First-principles data

PbF2 (Fm-3m) / GGA-PBEsol / calculated smallest direct gap 4.460 eV; vs measured: band gap 5.0 eV (cubic)
GeSiO₄ (Cc), +2% biaxial strain in the (100) plane, other dimensions held / revTPSS (remark: doubtful) / hole mass (harmonic mean over directions) 5.308 m_e